| Crystal | Symmetry | Method | Highest polar longitudinal frequency [cm-1] |
|---|---|---|---|
| Mn(BF4)F | C2/c | r2SCAN+U and HSE06 | 1172 |
| CuAlSiSe4 | I-4 | r2SCAN meta-GGA | 436 |
| Ca2ScSbO6 | C2/m | r2SCAN meta-GGA | 784 |
| MnIn2GaO6 | P1 | r2SCAN+U and HSE06 | 686 |